DFT results

monoclinic CdMgMo$_{2}$O$_{8}$ (P2, No. 3)
functional: DFT (PBE)
ρ$_{calc}$: 5.240 g/cc
average nearest-neighbor distance ⟨d$_{NN}$⟩: 1.877 angstrom
a-axis lattice constant: 4.897 angstrom
b-axis lattice constant: 5.903 angstrom
lattice constant c: 5.006 angstrom
β (conventional cell): 90.51 degrees

MnP-type nickel monosilicide (Pnma, No. 62), point defect Si$_{Ni}^{0}$, 32-atom cell
functional: r2SCAN meta-GGA
electronic DOS in a window of about ±0.4 eV centered on the Fermi energy: 0.325 states/eV per atom

monoclinic Ni$_{2}$Pt$_{3}$Ru (C2/m, No. 12)
functional: DFT (PBE)
remark: doubtful: it includes the strain energy of another functional's geometry
formation energy: 0.0 eV/atom

orthorhombic Al$_{5}$As$_{6}$Ga (Pmm2, No. 25), point defect P$_{As}$ (site 2 of 4), 1 in 12
functional: PET-OMAD-S (machine-learned potential)
ΔE$_{sub}$: -0.2 eV